ZrRhSb (F-43m), (110) surface
functional: r2SCAN+rVV10
ionization energy: 4.15 eV

LiZnSb (F-43m), (110) surface
functional: r2SCAN+rVV10
ionization energy: 3.97 eV